Calculated properties

Within r2SCAN, Li1 Pd1 Sr3 (space group Pnma, #62) is found to have a density of 3.34 g/cm³, an energy above competing phases of 56 meV/atom, a cohesive energy of 2.44 eV/atom and a states at Fermi level of 0.66 per eV per atom.

Ca2 Pt4 Zn3 (space group Cmce, #64) was studied in r2SCAN, where its density equals 11.08 g/cm³, its energy above competing phases equals 33 meV/atom, its cohesive energy equals 4.30 eV/atom and its states at Fermi level equals 0.32 per eV per atom.